Task: estimate the r2SCAN result for a neutral Ge monovacancy (site 1 of 5) in Ge5 N8 Si1 (Pm, monoclinic) (28-atom cell, chemical potentials of the pure elements) (remark: doubtful: it includes the strain energy of another functional's geometry).
Answer: formation energy 9.3 eV

Task: estimate the PBE result for a neutral Ga interstitial in wurtzite GaN (P63mc) (under +0.75% of biaxial strain in the (0001) plane, 36-atom cell, N-rich).
Answer: formation energy 9.3 eV

Task: estimate the LDA result for a neutral Si monovacancy in Ge1 O4 Si1 (P4̄2₁m, tetragonal) (24-atom cell, chemical potentials of the pure elements) (remark: doubtful: it includes the strain energy of another functional's geometry).
Answer: formation energy 15.0 eV

Q: What does MACE-MPA-0 (machine-learned potential) give for a neutral Sb-on-Ag antisite (3-fold site) in Ag5HgSbO6 (P-31c) (26-atom cell, from the pure elements)?
A: The formation energy is -0.5 eV.

Q: What does PBE+D3 give for a neutral Hg vacancy in CdHgS2 (P-4m2) (32-atom cell, from the pure elements) (remark: doubtful: it includes the strain energy of another functional's geometry)?
A: The formation energy is 2.8 eV.

Task: estimate the MS2 result for a neutral Si monovacancy (next to 1 C) in C1 Ge3 Si2 (Cm, monoclinic) (36-atom cell, chemical potentials of the pure elements) (remark: doubtful: it includes the strain energy of another functional's geometry).
Answer: formation energy 2.4 eV

Q: What does PBE give for a neutral W vacancy (site 2 of 3) in W3MoTe8 (Pmm2) (24-atom cell, from the pure elements) (remark: doubtful: it includes the strain energy of another functional's geometry)?
A: The formation energy is 2.1 eV.

Task: estimate the PBEsol result for neutral Sc on the In site in In1 N4 Sc2 Y1 (I4̄m2, tetragonal) (32-atom cell, chemical potentials of the pure elements) (remark: doubtful: it includes the strain energy of another functional's geometry).
Answer: formation energy -4.4 eV